Calculated properties

mBJ gives YLuO3 (space group P-3m1) (2/2 superlattice) a me* of 1.10 m_e.

mBJ gives YSc2N3 (space group P-3m1) a computed band gap of 0.95 eV.

HSE06@PBE gives InAlAs2 (space group Pmc2_1) a computed band gap of 1.46 eV.

GGA-PBE predicts that Zr2NiPtGe2 (space group P-4m2) (1/1 superlattice) (remark: doubtful: it includes the strain energy of another functional's geometry) has a formation energy from the elements of -0.84 eV/atom.

PET-MAD-S 1.6 (machine-learned potential) predicts that Cd3ZnS2Te2 (space group Pm) has a Hill shear modulus of 17.29 GPa, a VRH-averaged elastic modulus E of 46.42 GPa, a maximum zone-centre phonon frequency ω_max of the modelled cell of 272.7 1/cm, a Poisson's ratio from the Hill-averaged bulk and shear moduli of 0.342, a longitudinal wave velocity of the polycrystalline aggregate of 3.697 km/s and a polycrystalline transverse sound velocity of 1.811 km/s.

PBE+D3(BJ) predicts that a 2D form of lead iodide (PbI2) (parallel bilayer, I-on-I stacking) has an interlayer binding energy Eb of the two sheets of 0.119 J/m².

GGA-PBEsol predicts that ScTlS2 (space group R-3m) has a reciprocal of the direction-averaged inverse hole effective mass of 0.291 m_e.

optB88-vdW gives strontium subnitride (Sr2N) (space group R-3m) a computed band gap of 0.00 eV.

GGA-PBE gives Co3Ge2 (space group P-6m2) a computed band gap of 0.00 eV.

LDA gives CdZnS2 (space group P3m1) a volume per atom of 21.4 Å³/atom.

rev-vdW-DF2 gives a sheet of NbS2 an electron work function of 6.26 eV.

BLYP gives a 2D form of WSeTe (remark: doubtful: it includes the strain energy of another functional's geometry) a formation energy from the elements of -0.08 eV/atom.